Calculated properties

amorphous In-Ga-Zn oxide (In:Ga:Zn = 4:1:1), O atom (bonded to 2 In and 2 Ga; 3.82 Å from the defect) at interstitial H (charge -1; as H on metal; nearest metals In at 1.9 Å, In at 2.2 Å, In at 2.5 Å, In at 2.6 Å and Zn at 3.2 Å) / DFT (r2SCAN) (remark: not checked against measurements; a learned potential made the glass; usually not the lowest form at this charge; includes a lasting rearrangement of the glass; without the cell's charged background, about 0.2 eV higher per unit of positive charge; with the core hole its sign may differ) / O 1s binding energy shift without final-state effects, relative to the O average in the defect-free film 0.03 eV / initial-state ΔBE(O 1s) vs. the same atom without the defect 0.08 eV
non-crystalline InGaZnO₄, O atom (neighbours Ga at 2.04 Å (which has 5 O), In at 2.05 Å (5 O), In at 2.18 Å (6 O); 2.61 Å from the defect) at interstitial H (charge -1; as H on metal; nearest metals Zn at 1.7 Å, Zn at 1.7 Å, In at 2.6 Å, Ga at 3.3 Å and Zn at 3.3 Å) / DFT (r2SCAN) (remark: not checked against measurements; a learned potential made the glass; usually not the lowest form at this charge; without the cell's charged background, about 0.2 eV higher per unit of positive charge; with the core hole its sign may differ) / O 1s binding energy shift without final-state effects, relative to the O average in the defect-free film -0.71 eV / initial-state ΔBE(O 1s) vs. the same atom without the defect -0.63 eV